Calculated properties

According to r²SCAN, monoclinic Al1 As2 B1 in C2/m has a density of states within about 0.2 eV of the Fermi energy of 0.071 states/eV per atom.

According to DFT-LDA, tetragonal Cu1 Pt1 in P4/mmm (at 6 GPa) (remark: doubtful) has a density of states within about 0.2 eV of the Fermi energy of 0.910 states/eV per atom.

At the r²SCAN level, tetragonal Al1 O4 Pd1 Y1 in I4mm (remark: doubtful) shows a density of states within about 0.2 eV of the Fermi energy of 0.070 states/eV per atom.

According to GGA-PBEsol, bcc iron in Im3̄m (+1.2% [001] uniaxial strain) has a density of states within about 0.2 eV of the Fermi energy of 0.953 states/eV per atom, a mean Fermi velocity ⟨v_F⟩ of 4.138 10⁵ m/s, a spin polarization near the Fermi level of 44.88 %, a maximum local spin moment of 2.090 μ_B, a strain-induced change in total energy of 1.061 meV atom⁻¹ and a uniaxial stress (tension positive) of 2.586 GPa. Experiment gives unstrained Fe (Im-3m) an ordered moment of 2.18 μB (for Fe, net of 3d and 4s parts, neutron diffraction).

At the DFT-LDA level, tetragonal Ru5 Ti1 W4 in P4/mmm (+2.4% biaxial strain in (001), no Poisson relaxation) shows a density of states within about 0.2 eV of the Fermi energy of 0.909 states/eV per atom.

According to GGA-PBEsol, tetragonal Ag1 Al1 in P4/mmm (in the unit cell of AgIn) has a density of states within about 0.2 eV of the Fermi energy of 0.397 states/eV per atom and a mean Fermi velocity ⟨v_F⟩ of 10.29 10⁵ m/s.

According to r²SCAN+rVV10, orthorhombic Cu1 Pd2 Sn1 in Pmm2 has a density of states within about 0.2 eV of the Fermi energy of 0.382 states/eV per atom.

According to PBE+SOC, a nanosheet of Mo1 Re1 S2 Se2 (ΔL/L_0 = +4.5% along the in-plane direction orthogonal to a shortest lattice vector, other dimensions clamped) has a density of states within about 0.2 eV of the Fermi energy of 0.530 states/eV per atom.

At the GGA-PBE level, bcc ruthenium shows a density of states within about 0.2 eV of the Fermi energy of 2.013 states/eV per atom and a mean Fermi velocity ⟨v_F⟩ of 3.594 10⁵ m/s.

At the GGA-PBEsol level, WC-type NbN in P-6m2 (+2.25% biaxial strain in the (0001) plane) shows a density of states within about 0.2 eV of the Fermi energy of 0.137 states/eV per atom, a strain-induced change in total energy of 24.38 meV atom⁻¹ and a mean in-plane stress (negative in compression) of 15.89 GPa.

At the PW91 level, Cu in Fm-3m shows a density of states within about 0.2 eV of the Fermi energy of 0.295 states/eV per atom and a mean Fermi velocity ⟨v_F⟩ of 11.01 10⁵ m/s.

At the GGA-PBEsol level, tetragonal Nb2 O6 Pb1 Sr1 in P4/mmm (-2% [001] uniaxial strain) shows a density of states within about 0.2 eV of the Fermi energy of 0.298 states/eV per atom.